Computed values

* monoclinic Ca₃Pd₂Au₇(100) surface (#12), 4.5 Å slab: PET-MAD-S 1.6 (machine-learned potential) surface formation energy 0.92 J m⁻²
* altaite (lead monotelluride), (110) surface plane, 13.7 Å slab: r²SCAN surface formation energy 0.30 J m⁻²
* monoclinic Ta₄W₃Mo₄(110) surface (#12), 13.3 Å slab: r²SCAN surface formation energy 3.22 J m⁻²
* tetragonal TiV₃(100) surface (#129), 4.5 Å slab: r²SCAN surface formation energy 2.34 J m⁻²